First-principles data

Calculations on monoclinic Ru-Co-Ni compound Ru2Co2Ni5 [C2/m, no. 12] with r²SCAN yield a density of states within about 0.2 eV of the Fermi level of 1.023 states/eV per atom, a spin polarisation near the Fermi level of -21.07 % and a largest spin moment on one atom of 1.801 μB.

With PBEsol, we obtain for Hg5Sn3 [P4/mmm] (remark: doubtful) a density of states within about 0.2 eV of the Fermi level of 0.396 states/eV per atom.

With MGGAC, we obtain for tetragonal V2PdSi2 (vanadium palladium silicide) [P4/mbm, no. 127] a density of states within about 0.2 eV of the Fermi level of 0.840 states/eV per atom.

Calculations on tetragonal ordered Sr2.5Ca0.5Cd2 [P4/mmm, no. 123] (+2% (001) biaxial strain) with PBEsol yield a density of states within about 0.2 eV of the Fermi level of 0.820 states/eV per atom, an energy relative to the unstrained cell of 3.512 meV/atom and a mean in-plane stress, positive in tension of 0.854 GPa.